Simulation summary

At the LDA level, polar orthorhombic (Pca21) Hf0.25Zr0.75O2 with Sr on 6.25% of the cation sites and compensating vacancies on 3.12% of the O sites (stress-free, one quasi-random Zr23Hf7Sr2O62 cell, single domain, axis 1 the long one and 3 along the polarization as counted from fluorite) (remark: not checked against measurements) shows a piezoelectric constant d33 of -3.7 pm/V, a piezoelectric constant d31 of 0.9 pm/V, a piezoelectric constant d32 of -4.5 pm/V, a piezoelectric constant d15 of -1.9 pm/V, a piezoelectric constant d24 of 7.2 pm/V and a piezoelectric constant d33,f of a clamped film (along c) of -4.88 pm/V. According to binary-encounter-Bethe (BEB) theory on G0W0 levels//ωB97X-D3(BJ), gaseous SO2(OH) (name: hydroxodioxosulfur) (remark: not checked against measurements) has a total electron-impact ionization cross section at 12 eV of 0.0360 Å², a total electron-impact ionization cross section at 15 eV of 0.392 Å², a total electron-impact ionization cross section at 20 eV of 1.64 Å², a total electron-impact ionization cross section at 30 eV of 3.98 Å², a total electron-impact ionization cross section at 50 eV of 6.38 Å² and a total electron-impact ionization cross section at 70 eV of 7.24 Å². According to r2SCAN, a Zr-on-Hf substitution adjacent to a S-on-O substitution in monoclinic hafnium oxide (charge 0, on the O site with 3 Hf at 2.04 to 2.14 Å) has a Bader charge of O (one atom 3.9 Å from the defect's centre, the lower in value of 2 sorts there) of -1.35 e, a Bader charge of O (one atom 3.9 Å from the defect's centre, the higher in value of 2 sorts there) of -1.29 e, a Bader charge of Hf (one atom 4.1 Å from the defect's centre) of 2.64 e, a Bader charge of O (one atom 4.6 Å from the defect's centre) of -1.34 e and a Bader charge of O (one atom 4.9 Å from the defect's centre) of -1.33 e. According to transition-state theory on r2SCAN+rVV10, In_1 on Os(0001) (remark: this method missed its lab check on barriers; only a scale, as the barrier is under 3 kT) has a rate per path of hopping in the easiest direction (250 °C) of 1.6e+11 s⁻¹ and a rate per path of hopping in the easiest direction (400 °C) of 2.6e+11 s⁻¹.